hexagonal YRh5 (P6/mmm) by DFT-PBE -> net moment 0.00 μB per atom
orthorhombic TbPtZn (Pnma) by DFT-PBE (remark: 4f moments left out) -> net moment 0.00 μB per atom
KO3 (I4/mcm) by DFT-PBEsol -> net moment 0.00 μB per atom
monoclinic Sr2BN2(N3) (C2/m) by DFT (r2SCAN) -> net moment 0.00 μB per atom
monoclinic titanium dioxide (C2/m) by DFT-PBE -> net moment 0.00 μB per atom
CoF2 (P42/mnm) by DFT (r2SCAN) -> net moment 0.00 μB per atom
cubic LuIrPtIn (F-43m) by DFT (r2SCAN) -> net moment 0.00 μB per atom
orthorhombic copper(I) phosphate (Pmn21) by DFT (r2SCAN) -> net moment 0.00 μB per atom
rhombohedral TlLu2AuSe4 (R-3m) by r2SCAN+rVV10 -> net moment 0.00 μB per atom
NiMnTeO6 (P-421m) by r2SCAN+U -> net moment 0.56 μB per atom
YBS3 (Pna21) by hybrid DFT (HSE06) -> net moment 0.00 μB per atom
Co3Be2Si (P-3m1) by DFT (r2SCAN) -> net moment 0.00 μB per atom
monoclinic magnesium tetraphosphide (P21/c) by r2SCANh -> net moment 0.00 μB per atom
tetragonal VFe4Zn3C (P4/mmm) by DFT-PBE -> net moment 0.00 μB per atom
L10 MnPd by DFT (r2SCAN) -> net moment 0.00 μB per atom
orthorhombic MnTa3O6 (Immm) by r2SCAN+U (remark: the magnetic order is undecided) -> net moment 0.00 μB per atom
MnFeS2 (Pmc21) by DFT (r2SCAN) -> net moment 0.25 μB per atom
monoclinic Ca6Fe17O32 (Cm) by r2SCAN+U (remark: the magnetic order is undecided) -> net moment 0.44 μB per atom
tetragonal Li2Ga5 (P4/mmm) by DFT (r2SCAN) -> net moment 0.00 μB per atom
tetragonal Co2NiPd (P42/mmc) by DFT (r2SCAN) -> net moment 1.26 μB per atom
cubic HfMn2 (Fd-3m) by DFT-PBE -> net moment 0.49 μB per atom
TiNF (P4/nmm) by DFT (r2SCAN) -> net moment 0.00 μB per atom
Ba2CoPtO6 (P-3m1) by r2SCAN+U -> net moment 0.00 μB per atom
hexagonal ordered Hf0.5Zr0.5Co3B2 (P6/mmm) by DFT (r2SCAN) -> net moment 0.00 μB per atom
tetragonal CaPt4As2 (P42/mnm) by DFT (r2SCAN) -> net moment 0.00 μB per atom
tetragonal Sc5Hf5Ni9 (I-4) by DFT (r2SCAN) -> net moment 0.00 μB per atom
monoclinic SrCuCrF7 (C2/c) by DFT (r2SCAN) (remark: the magnetic order is undecided) -> net moment 0.00 μB per atom
monoclinic TlSnS2 (C2/m) by DFT (r2SCAN) -> net moment 0.00 μB per atom
TlSe-type thallium monosulfide by HSEsol -> net moment 0.00 μB per atom
orthorhombic Sr2FeCuAs2F2 (Pccm) by DFT (r2SCAN) -> net moment 0.00 μB per atom
orthorhombic KInBi2 (Imm2) by DFT-PBE -> net moment 0.00 μB per atom
monoclinic TcRhGeAs (P21/m) by DFT-PBEsol -> net moment 0.00 μB per atom